Relaxed structures from a DFT study of V on Al's site at the threading edge (a-type) dislocation in AlN (P63mc)

They can include metastable forms and reference structures, such as a clean host or a free molecule. Learned potentials proposed many of the starting structures, and made any amorphous part.

The defect in the perfect supercell (Al335N336V, charge +1, net moment 1 μB), relaxed in r2SCAN:
672
Lattice="17.088 -18.8346 0 20.1949 18.8346 0 0 0 9.9566" pbc="T T T"
Al 18.677 -14.324 0.003
Al 35.722 -0.946 0.004
Al 3.147 1.811 0.003
Al 34.13 1.812 0.004
N 17.078 -17.047 1.86
N 15.533 -14.351 1.886
N 18.641 -14.352 1.892
N 21.748 -14.35 1.886
N 10.874 -11.66 1.884
N 13.981 -11.66 1.885
N 17.089 -11.661 1.886
N 20.195 -11.66 1.885
N 23.302 -11.659 1.884
N 9.321 -8.969 1.883
N 12.428 -8.969 1.883
N 15.535 -8.97 1.884
N 18.642 -8.97 1.884
N 21.749 -8.969 1.883
N 24.856 -8.969 1.882
N 7.767 -6.278 1.883
N 10.874 -6.278 1.882
N 13.981 -6.279 1.882
N 17.088 -6.279 1.882
N 20.195 -6.278 1.882
N 23.302 -6.278 1.882
N 26.409 -6.278 1.882
N 29.516 -6.278 1.883
N 6.213 -3.587 1.884
N 9.32 -3.587 1.883
N 12.428 -3.588 1.882
N 15.534 -3.588 1.881
N 18.641 -3.588 1.881
N 21.748 -3.587 1.881
N 24.855 -3.587 1.882
N 27.962 -3.587 1.883
N 31.069 -3.588 1.885
N 1.552 -0.898 1.886
N 4.659 -0.896 1.886
N 7.767 -0.896 1.884
N 10.874 -0.897 1.882
N 13.981 -0.897 1.881
N 17.088 -0.897 1.881
N 20.195 -0.897 1.881
N 23.302 -0.897 1.881
N 26.408 -0.897 1.883
N 29.515 -0.897 1.885
N 32.622 -0.897 1.889
N 35.727 -0.901 1.893
N 3.105 1.795 1.892
N 6.213 1.794 1.885
N 9.321 1.794 1.883
N 12.428 1.794 1.881
N 15.535 1.794 1.881
N 18.641 1.794 1.881
N 21.748 1.794 1.881
N 24.855 1.794 1.882
N 27.961 1.794 1.884
N 31.067 1.794 1.887
N 34.171 1.794 1.893
N 7.768 4.485 1.884
N 10.875 4.485 1.882
N 13.981 4.484 1.881
N 17.088 4.485 1.881
N 20.195 4.485 1.881
N 23.302 4.485 1.881
N 26.409 4.485 1.883
N 29.516 4.485 1.884
N 32.623 4.484 1.887
N 9.321 7.175 1.882
N 12.428 7.175 1.882
N 15.535 7.175 1.881
N 18.642 7.175 1.881
N 21.748 7.176 1.882
N 24.855 7.176 1.882
N 27.962 7.175 1.883
N 10.874 9.866 1.882
N 13.981 9.866 1.882
N 17.088 9.866 1.883
N 20.195 9.866 1.883
N 23.302 9.866 1.883
N 26.409 9.866 1.883
N 15.534 12.556 1.884
N 18.641 12.556 1.884
N 21.748 12.557 1.884
N 24.855 12.557 1.883
N 17.087 15.246 1.887
N 20.195 15.248 1.886
N 23.301 15.248 1.885
Al 13.972 -15.242 2.484
Al 17.083 -15.224 2.481
Al 20.204 -15.242 2.484
Al 12.424 -12.552 2.475
Al 21.753 -12.552 2.475
Al 15.533 -12.544 2.478
Al 18.645 -12.545 2.48
Al 10.873 -9.863 2.473
Al 13.98 -9.861 2.474
Al 17.089 -9.859 2.474
Al 20.197 -9.86 2.474
Al 23.304 -9.863 2.473
Al 26.41 -9.865 2.472
Al 9.321 -7.174 2.472
Al 12.428 -7.173 2.472
Al 15.535 -7.172 2.472
Al 18.642 -7.171 2.472
Al 21.749 -7.172 2.472
Al 24.855 -7.174 2.471
Al 27.961 -7.176 2.472
Al 4.664 -4.488 2.474
Al 7.77 -4.486 2.472
Al 10.876 -4.484 2.471
Al 13.982 -4.483 2.471
Al 17.088 -4.482 2.471
Al 20.195 -4.483 2.471
Al 23.301 -4.483 2.471
Al 26.407 -4.485 2.472
Al 29.512 -4.487 2.473
Al 3.116 -1.801 2.478
Al 6.22 -1.796 2.474
Al 9.324 -1.794 2.472
Al 12.43 -1.793 2.471
Al 15.535 -1.793 2.47
Al 18.641 -1.793 2.47
Al 21.747 -1.793 2.471
Al 24.853 -1.794 2.471
Al 27.958 -1.795 2.473
Al 31.061 -1.798 2.476
Al 34.164 -1.805 2.483
Al 1.571 0.881 2.481
Al 4.672 0.894 2.48
Al 7.773 0.896 2.474
Al 10.878 0.897 2.471
Al 13.983 0.897 2.47
Al 17.088 0.897 2.47
Al 20.194 0.897 2.47
Al 23.3 0.897 2.471
Al 26.405 0.896 2.472
Al 29.508 0.895 2.475
Al 32.607 0.892 2.483
Al 35.7 0.88 2.488
Al 6.221 3.589 2.475
Al 9.325 3.588 2.472
Al 12.43 3.588 2.471
Al 15.536 3.587 2.47
Al 18.642 3.587 2.47
Al 21.747 3.587 2.47
Al 24.853 3.588 2.471
Al 27.958 3.588 2.473
Al 31.062 3.589 2.476
Al 7.771 6.28 2.473
Al 10.876 6.278 2.471
Al 13.982 6.278 2.471
Al 17.088 6.277 2.471
Al 20.195 6.277 2.471
Al 23.301 6.278 2.471
Al 26.407 6.278 2.472
Al 29.513 6.28 2.473
Al 12.428 8.968 2.471
Al 15.534 8.967 2.471
Al 18.641 8.967 2.471
Al 21.748 8.967 2.472
Al 24.855 8.968 2.472
Al 27.961 8.969 2.472
Al 13.979 11.657 2.472
Al 17.087 11.656 2.473
Al 20.195 11.656 2.473
Al 23.303 11.657 2.473
Al 26.41 11.658 2.472
Al 15.529 14.344 2.475
Al 18.639 14.344 2.476
Al 21.75 14.344 2.475
Al 20.195 17.03 2.484
N 17.087 -15.253 4.378
N 13.981 -15.248 4.38
N 20.196 -15.246 4.379
N 12.428 -12.557 4.375
N 15.535 -12.558 4.376
N 18.641 -12.557 4.377
N 21.748 -12.556 4.375
N 10.875 -9.866 4.372
N 13.982 -9.866 4.373
N 17.088 -9.867 4.374
N 20.195 -9.866 4.373
N 23.302 -9.866 4.372
N 26.409 -9.866 4.371
N 9.321 -7.175 4.372
N 12.428 -7.175 4.372
N 15.535 -7.175 4.372
N 18.641 -7.175 4.372
N 21.748 -7.175 4.371
N 24.855 -7.175 4.371
N 27.962 -7.175 4.372
N 4.66 -4.483 4.373
N 7.767 -4.484 4.372
N 10.874 -4.484 4.371
N 13.981 -4.485 4.371
N 17.088 -4.484 4.371
N 20.195 -4.484 4.371
N 23.301 -4.484 4.371
N 26.408 -4.484 4.372
N 29.515 -4.485 4.373
N 3.106 -1.792 4.376
N 6.213 -1.793 4.374
N 9.321 -1.794 4.372
N 12.428 -1.794 4.371
N 15.535 -1.794 4.37
N 18.641 -1.794 4.37
N 21.748 -1.794 4.37
N 24.855 -1.794 4.371
N 27.961 -1.794 4.373
N 31.068 -1.794 4.376
N 34.175 -1.794 4.38
N 1.548 0.899 4.378
N 4.66 0.897 4.377
N 7.767 0.897 4.373
N 10.874 0.897 4.371
N 13.981 0.897 4.37
N 17.088 0.897 4.37
N 20.195 0.897 4.37
N 23.302 0.897 4.371
N 26.408 0.897 4.372
N 29.515 0.897 4.375
N 32.622 0.896 4.38
N 35.731 0.898 4.381
N 6.214 3.587 4.375
N 9.321 3.587 4.372
N 12.428 3.587 4.371
N 15.535 3.588 4.37
N 18.642 3.588 4.37
N 21.748 3.588 4.37
N 24.855 3.588 4.371
N 27.962 3.588 4.373
N 31.069 3.587 4.376
N 7.767 6.278 4.373
N 10.874 6.278 4.371
N 13.981 6.278 4.371
N 17.088 6.278 4.37
N 20.195 6.279 4.37
N 23.302 6.279 4.371
N 26.409 6.278 4.372
N 29.516 6.278 4.373
N 12.427 8.969 4.371
N 15.534 8.969 4.371
N 18.642 8.969 4.371
N 21.749 8.969 4.371
N 24.856 8.969 4.372
N 27.963 8.969 4.372
N 13.981 11.659 4.372
N 17.088 11.66 4.373
N 20.195 11.66 4.373
N 23.302 11.66 4.372
N 26.409 11.66 4.372
N 15.534 14.35 4.375
N 18.641 14.351 4.376
N 21.748 14.351 4.375
N 20.194 17.041 4.38
Al 17.087 -17.042 4.968
Al 15.528 -14.344 4.964
Al 18.649 -14.344 4.962
Al 21.757 -14.345 4.966
Al 10.871 -11.657 4.963
Al 13.978 -11.655 4.964
Al 17.089 -11.653 4.965
Al 20.2 -11.654 4.964
Al 23.306 -11.656 4.962
Al 9.32 -8.968 4.961
Al 12.426 -8.966 4.962
Al 15.534 -8.965 4.962
Al 18.643 -8.965 4.962
Al 21.751 -8.966 4.962
Al 24.857 -8.967 4.961
Al 7.768 -6.279 4.961
Al 10.875 -6.277 4.961
Al 13.981 -6.276 4.961
Al 17.088 -6.276 4.961
Al 20.196 -6.276 4.96
Al 23.302 -6.277 4.96
Al 26.408 -6.278 4.961
Al 29.514 -6.28 4.961
Al 6.217 -3.59 4.962
Al 9.323 -3.588 4.961
Al 12.429 -3.587 4.96
Al 15.535 -3.586 4.96
Al 18.642 -3.586 4.96
Al 21.748 -3.586 4.96
Al 24.854 -3.587 4.96
Al 27.959 -3.589 4.962
Al 31.065 -3.591 4.964
Al 1.556 -0.906 4.963
Al 4.666 -0.899 4.965
Al 7.772 -0.897 4.962
Al 10.877 -0.897 4.96
Al 13.982 -0.896 4.96
Al 17.088 -0.896 4.959
Al 20.195 -0.896 4.959
Al 23.3 -0.896 4.96
Al 26.405 -0.897 4.961
Al 29.51 -0.898 4.964
Al 32.615 -0.901 4.968
Al 35.726 -0.907 4.967
Al 3.116 1.797 4.962
Al 6.221 1.795 4.964
Al 9.325 1.794 4.961
Al 12.43 1.794 4.96
Al 15.536 1.794 4.959
Al 18.641 1.794 4.959
Al 21.747 1.794 4.96
Al 24.853 1.794 4.96
Al 27.957 1.794 4.962
Al 31.061 1.795 4.966
Al 34.165 1.796 4.967
Al 7.773 4.486 4.962
Al 10.877 4.485 4.961
Al 13.983 4.484 4.96
Al 17.088 4.484 4.959
Al 20.195 4.484 4.96
Al 23.3 4.484 4.96
Al 26.406 4.485 4.961
Al 29.51 4.486 4.963
Al 32.614 4.489 4.966
Al 9.324 7.176 4.961
Al 12.429 7.175 4.96
Al 15.535 7.174 4.96
Al 18.641 7.173 4.96
Al 21.748 7.174 4.96
Al 24.854 7.175 4.961
Al 27.96 7.176 4.961
Al 10.875 9.866 4.961
Al 13.981 9.864 4.961
Al 17.088 9.863 4.961
Al 20.195 9.863 4.961
Al 23.302 9.864 4.961
Al 26.408 9.865 4.961
Al 15.533 12.552 4.962
Al 18.64 12.551 4.963
Al 21.749 12.552 4.963
Al 24.856 12.554 4.962
Al 17.085 15.239 4.966
Al 20.195 15.238 4.966
Al 23.304 15.242 4.964
N 17.085 -17.043 6.886
N 15.533 -14.35 6.866
N 18.643 -14.35 6.865
N 21.75 -14.35 6.866
N 10.874 -11.66 6.863
N 13.981 -11.66 6.864
N 17.089 -11.661 6.865
N 20.196 -11.66 6.864
N 23.303 -11.659 6.862
N 9.321 -8.969 6.861
N 12.428 -8.969 6.862
N 15.535 -8.969 6.862
N 18.642 -8.969 6.862
N 21.749 -8.969 6.861
N 24.856 -8.969 6.861
N 7.767 -6.278 6.861
N 10.874 -6.278 6.861
N 13.981 -6.278 6.861
N 17.088 -6.279 6.86
N 20.195 -6.278 6.86
N 23.302 -6.278 6.86
N 26.409 -6.278 6.861
N 29.516 -6.278 6.861
N 6.213 -3.587 6.862
N 9.321 -3.587 6.861
N 12.428 -3.588 6.86
N 15.534 -3.588 6.86
N 18.641 -3.588 6.86
N 21.748 -3.587 6.86
N 24.855 -3.587 6.86
N 27.962 -3.588 6.861
N 31.069 -3.588 6.864
N 1.553 -0.898 6.866
N 4.66 -0.896 6.865
N 7.767 -0.896 6.862
N 10.874 -0.897 6.86
N 13.981 -0.897 6.859
N 17.088 -0.897 6.859
N 20.195 -0.897 6.859
N 23.302 -0.897 6.86
N 26.408 -0.897 6.861
N 29.515 -0.897 6.863
N 32.622 -0.897 6.868
N 35.729 -0.897 6.873
N 3.108 1.795 6.865
N 6.214 1.795 6.864
N 9.321 1.794 6.861
N 12.428 1.794 6.86
N 15.535 1.794 6.859
N 18.641 1.794 6.859
N 21.748 1.794 6.859
N 24.855 1.794 6.86
N 27.961 1.794 6.862
N 31.068 1.794 6.866
N 34.176 1.793 6.873
N 7.768 4.485 6.862
N 10.875 4.485 6.86
N 13.982 4.484 6.86
N 17.088 4.485 6.859
N 20.195 4.485 6.859
N 23.302 4.485 6.86
N 26.409 4.485 6.861
N 29.515 4.485 6.863
N 32.623 4.484 6.866
N 9.322 7.175 6.861
N 12.428 7.175 6.86
N 15.535 7.175 6.86
N 18.642 7.175 6.86
N 21.748 7.175 6.86
N 24.855 7.176 6.86
N 27.962 7.175 6.861
N 10.875 9.866 6.86
N 13.981 9.865 6.861
N 17.088 9.866 6.861
N 20.195 9.866 6.861
N 23.302 9.866 6.861
N 26.409 9.866 6.861
N 15.535 12.556 6.862
N 18.641 12.556 6.863
N 21.748 12.557 6.862
N 24.855 12.557 6.862
N 17.088 15.246 6.866
N 20.194 15.247 6.866
N 23.301 15.248 6.864
Al 17.089 -15.232 7.419
Al 26.41 -9.865 7.45
Al 9.321 -7.174 7.45
Al 12.428 -7.173 7.45
Al 15.535 -7.172 7.45
Al 18.642 -7.171 7.45
Al 21.749 -7.172 7.45
Al 24.855 -7.174 7.45
Al 27.961 -7.176 7.45
Al 10.876 -4.484 7.45
Al 13.982 -4.483 7.449
Al 17.088 -4.482 7.449
Al 20.195 -4.482 7.449
Al 23.301 -4.483 7.449
Al 26.407 -4.485 7.45
Al 12.43 -1.793 7.449
Al 15.535 -1.793 7.449
Al 18.641 -1.793 7.449
Al 21.747 -1.793 7.449
Al 24.853 -1.794 7.45
Al 1.567 0.89 7.419
Al 10.878 0.897 7.45
Al 13.983 0.897 7.449
Al 17.089 0.897 7.448
Al 20.194 0.897 7.449
Al 23.3 0.897 7.449
Al 35.716 0.889 7.425
Al 12.43 3.588 7.449
Al 15.536 3.587 7.449
Al 18.642 3.587 7.449
Al 21.747 3.587 7.449
Al 24.853 3.588 7.45
Al 10.876 6.278 7.45
Al 13.982 6.278 7.449
Al 17.088 6.277 7.449
Al 20.195 6.277 7.449
Al 23.301 6.278 7.449
Al 12.428 8.968 7.45
Al 15.534 8.967 7.45
Al 18.641 8.967 7.45
Al 21.748 8.967 7.45
Al 24.855 8.968 7.45
Al 13.974 -15.242 7.453
Al 20.204 -15.242 7.452
Al 12.424 -12.552 7.452
Al 21.754 -12.551 7.452
Al 15.533 -12.547 7.451
Al 18.645 -12.547 7.452
Al 10.873 -9.863 7.451
Al 13.98 -9.861 7.451
Al 17.089 -9.859 7.452
Al 20.197 -9.86 7.451
Al 23.304 -9.863 7.451
Al 4.664 -4.488 7.451
Al 7.77 -4.486 7.45
Al 29.512 -4.487 7.451
Al 3.115 -1.8 7.451
Al 6.22 -1.796 7.452
Al 9.324 -1.794 7.45
Al 27.958 -1.795 7.451
Al 31.062 -1.798 7.454
Al 34.166 -1.802 7.454
Al 4.671 0.895 7.452
Al 7.774 0.896 7.451
Al 26.405 0.896 7.45
Al 29.508 0.895 7.452
Al 32.61 0.893 7.454
Al 6.221 3.59 7.452
Al 9.325 3.588 7.45
Al 27.958 3.588 7.451
Al 31.062 3.589 7.454
Al 7.771 6.28 7.451
Al 26.407 6.278 7.45
Al 29.513 6.28 7.451
Al 27.961 8.969 7.45
Al 13.979 11.657 7.451
Al 17.086 11.656 7.451
Al 20.195 11.656 7.451
Al 23.303 11.657 7.451
Al 26.41 11.658 7.45
Al 15.53 14.345 7.452
Al 18.639 14.344 7.453
Al 21.75 14.345 7.452
Al 20.196 17.032 7.453
N 17.105 -15.239 9.348
N 26.409 -9.866 9.35
N 9.321 -7.175 9.35
N 12.428 -7.175 9.35
N 15.535 -7.175 9.35
N 18.641 -7.175 9.35
N 21.748 -7.174 9.35
N 24.855 -7.175 9.35
N 27.962 -7.175 9.35
N 10.875 -4.484 9.35
N 13.981 -4.484 9.349
N 17.088 -4.484 9.349
N 20.195 -4.484 9.349
N 23.301 -4.484 9.349
N 26.408 -4.484 9.35
N 12.428 -1.794 9.349
N 15.535 -1.794 9.348
N 18.641 -1.794 9.348
N 21.748 -1.794 9.349
N 24.855 -1.794 9.349
N 1.57 0.908 9.347
N 10.875 0.897 9.349
N 13.981 0.897 9.348
N 17.088 0.897 9.348
N 20.195 0.897 9.348
N 23.301 0.897 9.349
N 12.428 3.587 9.349
N 15.535 3.588 9.348
N 18.642 3.588 9.348
N 21.748 3.588 9.349
N 24.855 3.588 9.349
N 10.874 6.278 9.35
N 13.981 6.278 9.349
N 17.088 6.278 9.349
N 20.195 6.279 9.349
N 23.302 6.279 9.349
N 12.427 8.969 9.349
N 15.534 8.969 9.35
N 18.642 8.969 9.35
N 21.749 8.97 9.35
N 24.856 8.969 9.35
N 13.983 -15.246 9.356
N 20.2 -15.245 9.356
N 12.429 -12.556 9.353
N 15.538 -12.558 9.352
N 18.643 -12.554 9.354
N 21.749 -12.555 9.353
N 10.875 -9.866 9.351
N 13.982 -9.866 9.351
N 17.089 -9.866 9.352
N 20.195 -9.864 9.351
N 23.302 -9.865 9.35
N 4.661 -4.483 9.351
N 7.768 -4.484 9.35
N 29.514 -4.485 9.351
N 3.108 -1.79 9.352
N 6.214 -1.793 9.352
N 9.321 -1.794 9.35
N 27.961 -1.794 9.351
N 31.068 -1.794 9.354
N 34.172 -1.796 9.356
N 4.663 0.897 9.354
N 7.769 0.896 9.351
N 26.408 0.897 9.35
N 29.513 0.896 9.352
N 32.619 0.895 9.356
N 35.713 0.887 9.376
N 6.216 3.587 9.353
N 9.322 3.587 9.35
N 27.962 3.587 9.351
N 31.07 3.586 9.354
N 7.768 6.278 9.351
N 26.409 6.278 9.35
N 29.517 6.278 9.351
N 27.963 8.969 9.35
N 13.98 11.659 9.35
N 17.088 11.66 9.351
N 20.195 11.661 9.351
N 23.302 11.66 9.351
N 26.409 11.66 9.35
N 15.532 14.349 9.352
N 18.641 14.351 9.354
N 21.75 14.351 9.353
N 20.196 17.043 9.356
V 17.076 -17.048 9.897
Al 21.764 -14.342 9.943
Al 10.87 -11.656 9.941
Al 13.977 -11.652 9.942
Al 17.09 -11.651 9.944
Al 23.308 -11.655 9.941
Al 20.203 -11.649 9.942
Al 9.32 -8.968 9.939
Al 12.426 -8.966 9.94
Al 15.535 -8.964 9.941
Al 18.643 -8.963 9.94
Al 21.751 -8.964 9.94
Al 24.857 -8.967 9.939
Al 7.768 -6.279 9.939
Al 10.875 -6.277 9.939
Al 13.981 -6.276 9.939
Al 17.088 -6.275 9.939
Al 20.196 -6.275 9.939
Al 23.302 -6.276 9.939
Al 26.408 -6.278 9.939
Al 29.514 -6.28 9.94
Al 6.218 -3.59 9.941
Al 9.323 -3.588 9.939
Al 12.429 -3.587 9.938
Al 15.535 -3.586 9.938
Al 18.642 -3.586 9.938
Al 21.748 -3.586 9.938
Al 24.854 -3.587 9.939
Al 27.959 -3.589 9.94
Al 31.064 -3.592 9.942
Al 4.669 -0.899 9.944
Al 7.773 -0.898 9.941
Al 10.877 -0.897 9.939
Al 13.983 -0.896 9.938
Al 17.088 -0.896 9.938
Al 20.194 -0.896 9.938
Al 23.3 -0.897 9.938
Al 26.405 -0.897 9.94
Al 29.509 -0.899 9.942
Al 32.612 -0.903 9.947
Al 6.227 1.796 9.942
Al 9.326 1.794 9.94
Al 12.43 1.794 9.938
Al 15.536 1.794 9.938
Al 18.642 1.794 9.938
Al 21.747 1.794 9.938
Al 24.852 1.794 9.939
Al 27.956 1.794 9.941
Al 31.055 1.794 9.944
Al 7.774 4.487 9.941
Al 10.878 4.485 9.939
Al 13.983 4.484 9.938
Al 17.089 4.484 9.938
Al 20.194 4.484 9.938
Al 23.3 4.484 9.938
Al 26.406 4.485 9.939
Al 29.51 4.486 9.941
Al 32.611 4.493 9.944
Al 9.324 7.176 9.939
Al 12.429 7.175 9.939
Al 15.535 7.174 9.938
Al 18.641 7.174 9.938
Al 21.748 7.174 9.938
Al 24.854 7.175 9.939
Al 27.96 7.176 9.94
Al 10.875 9.866 9.939
Al 13.981 9.864 9.939
Al 17.088 9.863 9.939
Al 20.195 9.863 9.939
Al 23.302 9.864 9.939
Al 26.408 9.865 9.939
Al 15.532 12.551 9.941
Al 18.64 12.55 9.941
Al 21.749 12.551 9.941
Al 24.857 12.554 9.94
Al 17.081 15.235 9.944
Al 20.196 15.233 9.944
Al 23.306 15.24 9.942
Al 15.511 -14.329 9.953
Al 1.56 -0.928 9.953
